Calculated properties

With DFT (r2SCAN), we obtain for Mo1 Ru1 W1 (P4/nmm, #129) an electronic density of states near the Fermi level (within about 0.2 eV) of 0.672 states/eV per atom, an isotropically averaged Drude plasma energy of 4.364 eV, an ab-plane unscreened plasma frequency of 4.903 eV, a Drude plasma energy ħω_p along the c axis of 3.011 eV, a direction-averaged resistivity scaling figure of merit (ρ_0λ) of 11.36 10⁻¹⁶ Ω m² and a ρλ perpendicular to the c-axis of 8.880 10⁻¹⁶ Ω m².
Calculations on Cd2Cu (I4/mmm) with DFT (PBEsol) (remark: without LO-TO splitting) yield a top zone-centre optical mode of 165 1/cm.
Calculations on Bi4 Cl4 O1 S1 Se2 (Cm, #8) (+3% uniaxial strain along [001]) with DD-RSH-CAM yield a calculated smallest direct gap of 2.598 eV.
With DFT (PBEsol), we obtain for C2 Ge3 Sn1 (P3m1, #156) (-0.8% biaxial strain in the (0001) plane) a lowest zone-center optical phonon frequency (negative if imaginary) of 65.93 1/cm.